Within r²SCAN, CuV<sub>2</sub>S<sub>4</sub> [Fd-3m] is found to have a volumetric mass density of 4.07 g/cc, an energy relative to competing phases of 20 meV atom⁻¹, a cohesive energy per atom of 4.58 eV/atom and a DOS(E<sub>F</sub>) of 0.53 per eV per atom. In experiments on it, the density is 4.12 g/cm³ (spinel, X-ray density).
AgBiTe<sub>2</sub> [P3m1] (spin polarisation off) was studied in r²SCAN+rVV10, where its B<sub>0</sub> equals 49 GPa.
Within r²SCAN+U, Li<sub>2</sub>NiFe<sub>3</sub>F<sub>12</sub> [P321] is found to have a mean atomic volume of 11.0 Å³ per atom.
NiZr4S8 [C2/m] (double counting: fixed, kelvin: 600) was studied in PBEsol+DMFT at 600 K with a fixed double counting, where its magnetic-ion share of the DMFT DOS at the gap edge where that share is smaller (0 if gapless or if a wide band sets the gap) equals 0.0 %.
Within an optimally tuned hybrid (PBE-based), K<sub>2</sub>PdAs<sub>2</sub> [Cmcm] is found to have a tuned fraction of short-range exact exchange of 19.6 % and a mean-square spread of the Wannier orbital chosen for optimal tuning of 3.52 Å².
Within GGA-PBE, Zr4FeOsB4 [Pmm2] is found to have a formation energy from the elements of -0.71 eV/atom.
Within DD-RSH-CAM, CaSiN<sub>2</sub> [I-42d] is found to have a calculated energy band gap of 6.25 eV. Experimentally, CaSiN2 (orthorhombic, Pbca) has an optical gap of 4.16 eV (approximate value, diffuse reflection spectrum).
AuScF4 [Imma] was studied in HSE, where its calculated energy band gap equals 2.58 eV.
(H<sub>3</sub>O)<sub>2</sub>NaAl<sub>3</sub>F<sub>12</sub> [R-3m] (gap: G0W0) was studied in the Bethe-Salpeter equation (on r²SCAN's bands, from G0W0's gap), where its calculated excitation energy of the lowest bright exciton (using the G0W0 quasiparticle gap) equals 11.04 eV.
Within HSE, Rb<sub>2</sub>SnI [I-42m] is found to have a calculated energy band gap of 1.29 eV.
Within GGA-PBE, Mg<sub>3</sub>B<sub>5</sub>C [P-62m] is found to have a formation energy from the elements of -0.12 eV/atom.
Within HSE, the calcium thorium bromide Ca2ThBr6 [P21/m, monoclinic] is found to have a calculated energy band gap of 0.83 eV.
orthorhombic lanthanum chromite was studied in r²SCAN+U, where its maximum local moment m<sub>max</sub> equals 2.37 Bohr magnetons, its saturation magnetization equals 0.00 T and its magnetic energy difference ΔE = E<sub>other</sub> − E<sub>FM</sub> (lowest-energy other order) equals -63 meV per magnetic atom. In the lab, LaCrO3 (Pnma) shows an ordered moment of 2.45 μB (for Cr, 4.2 K).
RbCuMnF<sub>6</sub> [P-1] was studied in r²SCAN, where its formation energy from the elements equals -2.60 eV/atom.
Within PBE0, MnB<sub>2</sub>O<sub>4</sub> [Ama2] is found to have an E<sub>g</sub> (PBE0) of 6.86 eV.
Within r²SCAN, Co<sub>3</sub>O<sub>4</sub> [P6<sub>3</sub>mc] is found to have a volumetric mass density of 6.18 g/cc, an energy relative to competing phases of 117 meV atom⁻¹ and a cohesive energy per atom of 4.90 eV/atom. When Co3O4 (Fd-3m) is measured, the cohesive energy is 3162 kJ/mol (standard enthalpy of atomisation at 298 K). When Co3O4 (cubic, Fd-3m) is measured, the density is 6.11 g/cm³ (298 K).